Calculations on tetragonal ZrTi2GeO8 (space group I-42m) (on the lattice of Hf2ZrGeO8) with DFT (r2SCAN) yield a mean distance to the nearest neighbour of 1.904 Å and a mean distance from the Ti site to its 4 nearest neighbours of 1.961 Å.
Calculations on tetragonal Ga2CoRh4Mg (space group P4/mmm) (+2.4% shear strain between [001] and [110]) with DFT-PBEsol yield a mean distance to the nearest neighbour of 2.558 Å, a shortest distance from Rh to its first shell of neighbours of 2.543 Å and a longest distance from Rh to its first shell of neighbours of 3.107 Å.
Calculations on monoclinic SiH4 (space group C2/c) with HSE06+D3 yield a mean distance to the nearest neighbour of 1.482 Å, a β of the conventional cell of 118.6 °, a shortest distance from H to its first shell of neighbours of 1.481 Å and a longest distance from H to its first shell of neighbours of 1.482 Å.
Calculations on monoclinic HgAg2SiSe2Te2 (space group Pm) (-3.6% uniaxial strain along [001], other dimensions held) with DFT (r2SCAN) yield a mean distance to the nearest neighbour of 2.475 Å, a shortest distance from Si to its first shell of neighbours of 2.264 Å and a longest distance from Si to its first shell of neighbours of 2.538 Å.
Calculations on cubic Pd6Mg2B (space group Fm-3m) (+3% uniaxial strain along [110], other dimensions held) with DFT (r2SCAN) yield a mean distance to the nearest neighbour of 2.253 Å, a shortest distance from Mg to its first shell of neighbours of 2.850 Å and a longest distance from Mg to its first shell of neighbours of 2.936 Å.
With hybrid DFT (HSE06), we obtain for trigonal Zn3STe2 (space group P3m1) (+1% uniaxial strain along [1-100], other dimensions held) a mean distance to the nearest neighbour of 2.507 Å, a shortest distance from S to its first shell of neighbours of 2.350 Å and a longest distance from S to its first shell of neighbours of 2.517 Å.
With DFT (r2SCAN), we obtain for tetragonal Ti2Si (space group I4/mcm) (on the lattice of Ti2Ge) a mean distance to the nearest neighbour of 2.619 Å and a mean distance from the Si site to its 10 nearest neighbours of 2.636 Å.
Calculations on Cu2HgTiS4 (space group I-42m) (+2.25% uniaxial strain along [100], other dimensions held) with hybrid DFT (HSE06) yield a mean distance to the nearest neighbour of 2.336 Å, a shortest distance from Hg to its first shell of neighbours of 2.573 Å and a longest distance from Hg to its first shell of neighbours of 2.573 Å.
Calculations on Cd4S2SeTe (space group P3m1) (-3% uniaxial strain along [0001], other dimensions held) with DFT-PBEsol yield a mean distance to the nearest neighbour of 2.555 Å, a shortest distance from Cd to its first shell of neighbours of 2.501 Å and a longest distance from Cd to its first shell of neighbours of 2.769 Å.
With DFT-PBEsol, we obtain for Pb2VO4 (space group I4/mmm) (on the lattice of Ba2VO4) a mean distance to the nearest neighbour of 2.178 Å and a mean distance from the Pb site to its 9 nearest neighbours of 2.748 Å.
Calculations on orthorhombic Cu6NbTi5 (space group Immm) (on the lattice of Ti5NbIr6) with DFT (r2SCAN) yield a mean distance to the nearest neighbour of 2.601 Å and a mean distance from the Cu site to its 13 nearest neighbours of 2.817 Å.
Calculations on trigonal Al2Co6Ni3Ir (space group P3m1) (on the lattice of IrNi3Ag6Al2) with DFT-PBEsol yield a mean distance to the nearest neighbour of 2.497 Å and a mean distance from the Co site to its first shell of neighbours of 2.827 Å.